| crystal | space group | case | method | remark | result |
|---|---|---|---|---|---|
| wurtzite GaN with In on 8.33% of the cation sites | - | (0001) film at -3% biaxial strain, one quasi-random Ga44In4N48 cell, single domain | DFT (PBEsol) | not checked against measurements | C11 373 GPa; C12 169 GPa; C13 108 GPa; C33 425 GPa; C44 80 GPa |
| IGZO (InGaZnO4) | P2/m, no. 10 | vacancy-hafnium pair (V_Ga–Hf_In), Ga and Zn ordered in rows, charge -1, spin 1/2, on the In site with 6 O at a mean 2.19 Å, about C1 symmetry, nucleus: O with 2 Zn at 1.96 Å and 1 Ga at 2.17 Å, with the most spin | PBEsol on HSE06 geometries | - | ¹⁷O A_iso -21.4 MHz; A_dip(¹⁷O) (A∥ = A_iso + 2A_dip) -81.2 MHz; e²qQ/h for ¹⁷O -7.30 MHz; atomic spin population (Voronoi partitioning) 0.564 electrons |